Task: estimate the LDA on r²SCAN+rVV10 geometries result for a free-standing slab model of the anatase (I41/amd) TiO2 (110) surface containing 4 cation layers (no adsorbates) (remark: not checked against measurements; these methods wrongly put other TiO2 phases below rutile).
Answer: relative energy with respect to the bulk rutile phase (P42/mnm) 966.6 meV per cation and energy of the parent bulk crystal relative to bulk rutile (P42/mnm) -35.8 meV per cation